| Crystal | Space group | Theory | Result |
|---|---|---|---|
| orthorhombic Sc2HfS4 | Cmmm | r²SCAN | L* value 37; colour parameter a* 25; b* value -22; C*_ab 33 |
| monoclinic Ag2SeF6 | C2/m | r²SCAN | average electron effective mass 1.30 m_e |
| tetragonal NbNi2 | I4/mmm | r²SCAN | stiffness matrix element C11 271 GPa; stiffness matrix element C12 221 GPa; stiffness matrix element C13 147 GPa; stiffness matrix element C33 392 GPa; stiffness matrix element C44 76.0 GPa; stiffness matrix element C66 128 GPa |
| trigonal PdIrVO6 | P-31c | r²SCAN | hole effective mass m_h* in the (001) plane 2.1 m_e; hole effective mass along c 1.8 m_e |